Calculations on ScAlB2N4 (Pm) with AM05 (remark: doubtful: it includes the strain energy of another functional's geometry) yield an excess enthalpy over a mechanical mixture of Pm ScAl3N4 and Pm ScB3N4 of 105.4 meV atom⁻¹.